Computed values

DFT-r2SCAN run on CuZr₈N₈S₅ in P2/m, (001)-oriented surface finished: work function φ = 5.93 eV
r2SCAN+U run on MnMoO₄ in Cmcm finished: net magnetic moment μ = 0.00 μB/atom
evGW0 from r2SCAN run on La₃CdP₃Te in R3m finished: minimum direct band gap (evGW0) = 1.17 eV
DFT-r2SCAN run on Cd₂AuAlS₄ in I4̄2m finished: mean atomic volume = 23.0 Å3/atom